Simulation summary

Compound  Symmetry  Theory  Remark  Formation enthalpy [eV per atom]
CoSbO3  P4mm  LDA  doubtful: it includes the strain energy of another functional's geometry  -1.26
Cu1 Ru2 Ti1  P4/mmm, #123  optB86b-vdW  doubtful: it includes the strain energy of another functional's geometry  -0.13
Nb1 Sc1 Sn4  F222, #22  r²SCAN  doubtful: it includes the strain energy of another functional's geometry  -0.24
Hf4 Li1 Na1 O12 Sc2  Pm, #6  MACE-MPA-0 (machine-learned potential)  -  -3.41